Computed values

Within DFT (r2SCAN), HfZr6Bi2 [P-62m] is found to have a calculated band gap of 0.00 eV.
Within r2SCAN+U, monoclinic Sr3Cr2O8 [C2, #5] is found to have an effective density of valence states at 300 K of 2.6e+20 per cm³, a distance to the next valence band of its spin of 0.12 eV and a distance to the valence top of the other spin of 2.29 eV.
Within r2SCAN+rVV10, triclinic Rb2NbS3 [P-1, #2] is found to have a nearest neighbours (Nb–S) of 2.28 Å and a nearest neighbours (Rb–S) of 3.32 Å.
Within DFT (r2SCAN), LaNi2Ge [P63/mmc] is found to have a mean Bader basin volume (La) of 22.7 Å³, a mean Bader basin volume (Ni) of 15.2 Å³ and a mean Bader basin volume (Ge) of 19.2 Å³.
Within DFT (r2SCAN), DyPt8P2 [C2/m] is found to have a nearest neighbours (Pt–P) of 2.21 Å and a nearest neighbours (Dy–Pt) of 3.00 Å.
Within DFT (r2SCAN), tetragonal TiNbPd [P4/nmm, #129] (remark: metallic, and in good metals electrons carry most of the heat) is found to have a bulk over shear modulus of 3.45, a longitudinal sound speed of 5.14 km/s, a transverse sound speed of 2.35 km/s, a mean sound speed of 2.65 km/s, a Debye temperature of 310 K and a minimum lattice thermal conductivity of 0.85 W/(m K).
PdTcF6 [R-3] was studied in DFT (r2SCAN), where its electron effective mass equals 8.10 electron masses.
Within r2SCAN shifted to the HSE06 gap, orthorhombic Na2NiS2 [Cmc2_1, #36] is found to have a calculated onset above band gap of 0.56 eV, an onset of direct absorption at 10 per μm of 3.20 eV, a direct absorption at 589 nm of 0.00 per μm and an efficiency of an ideal solar cell 0.5 μm thick by direct absorption of 4.0 %.
Within r2SCAN+rVV10, rock-salt HoSb (remark: metallic, and in good metals electrons carry most of the heat) is found to have a bulk over shear modulus of 1.58, a longitudinal sound speed of 3.91 km/s, a transverse sound speed of 2.29 km/s, a mean sound speed of 2.54 km/s, a Debye temperature of 247 K and a minimum lattice thermal conductivity of 0.50 W/(m K).
Within DFT (r2SCAN), Y5Ge2Bi [I4/mcm] is found to have a states at the Fermi level of 0.64 per eV per atom.
monoclinic Y3CoGa [C2/m, #12] was studied in DFT (r2SCAN), where its density equals 5.42 g/cm³.
Within r2SCAN+rVV10, monoclinic C7H6ClNS [P2_1/c, #14] is found to have a mean Bader basin volume (C) of 10.3 Å³, a mean Bader basin volume (H) of 5.5 Å³, a mean Bader basin volume (N) of 16.2 Å³, a mean Bader basin volume (S) of 31.1 Å³ and a mean Bader basin volume (Cl) of 31.5 Å³.
Within DFT (r2SCAN), Mg2TiRh4Ga [P4/mmm] is found to have a colour CIELAB (L*) of 77, a colour CIELAB (a*) of 0.00, a colour CIELAB (b*) of -2 and a colour CIELAB (C*) of 2.
monoclinic Sc3InO [Cm, #8] was studied in DFT (r2SCAN), where its electrons per atom (filled shells, Sc 3d) equals 1.7, its band centre from the Fermi level (filled shells, Sc 3d) equals -1.87 eV, its electrons per atom (filled shells, In 5s) equals 1.2, its band centre from the Fermi level (filled shells, In 5s) equals -6.00 eV, its electrons per atom (filled shells, In 5p) equals 2.8 and its band centre from the Fermi level (filled shells, In 5p) equals -2.05 eV.
trigonal KYVBr6 [P-31c, #163] was studied in r2SCAN+U+rVV10, where its other spins edge below the valence band top equals 1.61 eV and its other spins edge above the conduction band bottom equals 0.08 eV.
Within DFT (r2SCAN), LiYb2F7 [Cmm2] is found to have a field gradient Vzz (Li) of 0.33 ×10²¹ V/m², a field gradient's asymmetry (Li) of 0.06, a quadrupole coupling size (Li) of 0.323 MHz and a highest NQR line (Li) of 0.162 MHz.
Rb2LaPaTe4 [P2/m] was studied in r2SCAN+rVV10, where its states at the Fermi level per eV per atom of its element (La 5d) equals 0.31, its states at the Fermi level per eV per atom of its element (La 4f) equals 0.045, its states at the Fermi level per eV per atom of its element (Pa 6d) equals 0.47, its states at the Fermi level per eV per atom of its element (Pa 5f) equals 1.11, its states at the Fermi level per eV per atom of its element (Te 5s) equals 0.002 and its states at the Fermi level per eV per atom of its element (Te 5p) equals 0.037.
tetragonal (H5O2)2(SeO4) [P-42_1c, #114] was studied in r2SCAN+rVV10, where its formation energy equals -0.98 eV per atom.
Within DFT (r2SCAN), orthorhombic CaRhZn [Pnma, #62] is found to have a unscreened plasma energy of free electrons of 3.95 eV, a least unscreened plasma energy over polarisations of 3.31 eV, a lowest plasmon of 9.38 eV, a plasmonic quality −ε1/ε2 at 633 nm of 0.18, a sunlight absorbed by an opaque piece of 41 % and a daylight through a 10 nm film of 27 %.
Within DFT (r2SCAN), orthorhombic ordered Ba0.8125Sr0.1875 [Amm2, #38] is found to have a bulk modulus of 9 GPa.
rhombohedral HfHSeI [R3m, #160] was studied in hybrid DFT (HSE06), where its calculated least direct gap equals 2.95 eV, its calculated band gap with spin-orbit coupling equals 2.33 eV and its calculated least direct gap with spin-orbit coupling equals 2.76 eV.
tetragonal Pd5Pt2Cu [I4/mmm, #139] was studied in DFT (r2SCAN), where its interband ε2 (0.5 eV) equals 139, its interband ε2 (0.75 eV) equals 72, its interband ε2 (1 eV) equals 50, its interband ε2 (1.25 eV) equals 38, its interband ε2 (1.5 eV) equals 30 and its interband ε2 (2 eV) equals 18.
Within DFT (r2SCAN), orthorhombic Y3IrPdAl2Sn2 [Amm2, #38] is found to have a states at the Fermi level of 0.41 per eV per atom.
orthorhombic SrMg6In6 [Immm, #71] was studied in DFT (r2SCAN), where its elastic constant (C44) equals 26.0 GPa, its elastic constant (C55) equals 24.1 GPa and its elastic constant (C66) equals 26.6 GPa.